Q: What does DFT-r2SCAN give for Ge4SOSeTe in Pm?
A: The mh* (harmonic average over directions) is 0.426 mₑ.